Simulation summary

At the PBEsol ΔSCF on r2SCAN+rVV10 geometries level, a Si atom (in I2Si; bonded to 2 I, and to 2 O of the surface) of the adsorbed product of the step O-H* + O-SiI3* → (O)2SiI2* + HI (earlier: SiI4 binds at O-H and loses I as HI) on amorphous SiO2 surface at a coverage of 4.1 OH per nm² (surface concentration Γ = 0.69 nm⁻²) (remark: not checked against measurements; one small patch, and a learned potential made the glass; the surface is metastable, as it has a lower form; the product may have lower forms) shows a core-level Si 2p3/2 binding-energy shift (relative to Si bonded to 4 I in gaseous SiI4) of -0.03 eV.
According to RPBE//rev-vdW-DF2, the reaction CH3OH* → CH3* + OH* on Ru(0001) precovered with 1.3 dmbd per nm² (1.59 nm² cell, dmbd: 2,3-dimethylbutadiene) (remark: only an estimate, as no saddle converged) has an activation barrier from the adsorbed reactant of 1.48 eV, a reverse activation barrier from the separately adsorbed products of 2.00 eV and an energy of the transition state relative to the gas-phase reactant of 1.50 eV.
According to TASK on r2SCAN geometries, 4H-SiC (space group P6₃mc) with 1.56% of the C atoms replaced by S (7.6×10²⁰ cm⁻³) (dopants neutral and periodically repeated, site with 4 Si nearest neighbours (hexagonal), cell held at the undoped r2SCAN lattice, Wyckoff site symmetry m, SOC off) (remark: not checked against measurements; another form is close in energy, and other methods may prefer it) has a shift on doping of the lowest level into which the conduction band edge splits of -1.056 eV, a spectral weight of the lowest level into which the conduction band edge splits of 13 %, a shift on doping of the second-lowest level into which the conduction band edge splits of -0.030 eV and a spectral weight of the second-lowest level into which the conduction band edge splits of 78 %.
At the HISS level, Cl on O's site in amorphous Ga-Zn oxide (Ga:Zn = 2:1) (mean over sites, Fermi level at the conduction band minimum, against ½Cl2 and ½O2) (remark: a learned potential made the glass; not checked against measurements; some of its traps are shallow in r2SCAN, and may ionise in a larger cell) shows a formation energy (charge -1) of 2.81 eV.
At the HSE06 at r2SCAN's lattice level, the complex formed by a titanium substitutional on magnesium and the hydrogen interstitial in B1 magnesium oxide (charge -1, C3v symmetry, local vibrational mode: the 2nd highest of 2, 2-fold degenerate) shows a harmonic wavenumber of 1622 cm-1.
At the optB88-vdW//rev-vdW-DF2 level, the reaction SiH2Cl2* → SiH2Cl* + Cl* on Ru/Si-terminated CsCl-type RuSi(110) precovered with 3.1 PF3 per nm² (0.97 nm² cell) (remark: the same calculation in rev-vdW-DF2 missed its lab check on clean surfaces' barriers; it may split as it lands; the barrier may be too high, as the path starts above the reactants' lowest state) shows an activation barrier from the adsorbed reactant of 0.72 eV.
At the r2SCAN on r2SCAN+rVV10 geometries level, an m-ZrO2 (-111) slab in vacuum (P21/c, 6 cation layers) (2x1 cell, bare film, Y-doped at 2 Zr sites with 1 O vacancy, cell area 89 Å², dopants in the 2nd cation layer) (remark: the same calculation in r2SCAN+rVV10 missed its lab check; includes a move of the O vacancy to the surface) shows a segregation energy from the film's middle (negative if favorable) of -0.298 eV per Y.
At the LAK on r2SCAN geometries level, a Ga atom (neighbours O at 1.85, 1.86 and 1.88 Å; H at 1.59 Å; nearest metal Ga at 3.04 Å; 1.59 Å from the defect) at an O vacancy with one H 2.7 Å away (charge 0; as H on metal; the missing O was bonded to 2 In and 2 Ga; the metals nearest to the vacant site are In at 1.9 Å, Ga at 2.1 Å, In at 2.2 Å, Ga at 2.5 Å and Ga at 3.6 Å) in a-In-Ga-O (cation ratio In:Ga = 2:1) (remark: a learned potential made the glass; this form is never the stable one in HSE06) shows a net s spin on the atom (in its PAW sphere) of 0.004 electrons, a net p spin on the atom (in its PAW sphere) of 0.012 electrons and a net d spin on the atom (in its PAW sphere) of 0.003 electrons.
According to r2SCAN molecular dynamics, the recoil ejection of O from the surface of aminated monoclinic HfO2(001), with 3.8 bridging NH2 and 3.8 bridging OH per nm² (kick along the outward normal to the O atom, which has 2 O-Hf bonds to the surface and lies 1.25 Å below the highest atom, 1.06 nm² cell at 0 K, one trajectory after a recoil of 11.03 eV) has a magnetic moment within the O's atomic spheres (at 4.78 fs) of 0.00 μB, a magnetic moment within the O's atomic spheres (at 10.22 fs) of 0.00 μB, a magnetic moment within the O's atomic spheres (at 15.69 fs) of 0.00 μB, a magnetic moment within the O's atomic spheres (at 23.75 fs) of 0.70 μB, a magnetic moment within the O's atomic spheres (at 32.74 fs) of 0.77 μB and a magnetic moment within the O's atomic spheres (at 43.24 fs) of 0.97 μB.
According to optB86b-vdW, a bilayer of GaSe-type GaInSe2 (Se-Ga-In-Se from the bottom) on ZrSe2 in AbC BaaB stacking (atomic planes listed from the bottom, A/B/C for anions, layers strained to share one in-plane unit cell) (remark: not checked against measurements) has an electrostatic potential step (vacuum above minus below) of -306.4 mV, an interlayer shear mode of rigid layers of 11.5 cm-1 and an interlayer breathing mode of rigid layers of 26.9 cm-1.
At the r2SCAN on r2SCAN+rVV10 geometries level, the reaction La-O + HBr → La-Br + H-O of one molecule with one La-O bond in glassy La2Si2O7 (avg. over 3 typical bond sites) (remark: the same calculation in r2SCAN+rVV10 missed its lab check on reaction energies; a learned potential made the glass; the search is unsure in glasses with a metal; at some sites the attacked bond doesn't fully break; at some sites it includes a lasting rearrangement of the glass) shows a reaction energy (from the free gas and the empty glass, negative if favourable) of 0.66 eV.
According to r2SCAN+rVV10, a C atom (in a molecule with no bond to the surface; bonded to 3 H and C; one of 3 alike) of intact adsorbed (2,4-dimethylpentadienyl)(ethylcyclopentadienyl)ruthenium on hydroxyl-covered (0001) face of alpha-Al2O3 bearing 15.3 bridged OH groups per square nanometre (surface concentration Γ = 0.73 nm⁻²) has a bond length C-H of 1.09 Å, a bond length C-C of 1.51 Å and a height above the adsorbate-free surface's top heavy atom of 5.5 Å.
According to r2SCAN+rVV10, a free-standing (001) film of 6 cation layers cut from polar orthorhombic (Pca21) Hf0.5Zr0.5O2 (polar axis c, Hf and Zr in alternate planes, 1×2 cell, with 2 × (OH⁻ added on the positive face and H⁺ added on the negative face), doped with 1 N for O and 1 F for O per 53 Å² cell, dopants in the outermost cation layer at the polarization's positive face) (remark: not checked against measurements; includes a lasting rearrangement of the host) has a mean number of cations bound to F of 2, a mean bond length of F of 2.200 Å, a mean Bader charge of F of -0.78 e, a mean number of cations bound to NH2 of 2, a mean bond length of NH2 of 2.28 Å and a mean Bader charge of NH2 of -0.61 e.
At the r2SCAN+rVV10 level, the Rh(111)/Pca2_1-Hf0.5Zr0.5O2(111)/Rh(111) junction in short circuit (6 cation planes thick, ordered alloy, fcc Rh strained to fit the film, abrupt single-domain model, polarization counted from cubic fluorite, with 1/2 F added for each outermost cation at its top interface, polarized toward the top interface, at the interface that the polarization points away from) (remark: not checked against measurements; the film became distorted at an interface) shows an areal density of contacts from the film's O to the electrode's Rh of 11.0 per nm², a shortest length of contacts from the film's O to the electrode's Rh of 1.97 Å, a mean length of contacts from the film's O to the electrode's Rh of 2.16 Å, an areal density of contacts from the film's Zr to the electrode's Rh of 17.7 per nm², a shortest length of contacts from the film's Zr to the electrode's Rh of 2.94 Å and a mean length of contacts from the film's Zr to the electrode's Rh of 3.46 Å.
At the RPBE level, an O vacancy near the interface of SiO2 on Si0.75Ge0.25(001) strained to Si (2.0 Å into the amorphous SiO2 from interface 1, total charge 0, reaction: Si-Si + HF → Si-F + H-Si) (remark: one path at one site in one model; may include a change elsewhere in the stack; not checked against measurements) shows a forward barrier of 1.11 eV, a reverse barrier of 2.10 eV and a reaction energy (final less initial state) of -1.00 eV.
At the BEEF-vdW on rev-vdW-DF2 geometries level, an ordered monolayer of the thiol C11H22S (R-SH → RS* + H*, R = undec-10-enyl, H* on a surface anion) on clean (10-10) facet of GaN (2-molecule cell, 4.06 molecules/nm²) (remark: not checked against measurements) shows a reaction energy per molecule (from the uncoated surface and the gas, negative if favourable) of -3.08 eV.